DFT results

NaAgPdCl6 (P42nm)
functional: r2SCAN shifted to the HSE06 gap
refractive index at 589 nm (across c): 2.78
refractive index at 589 nm (along c): 2.89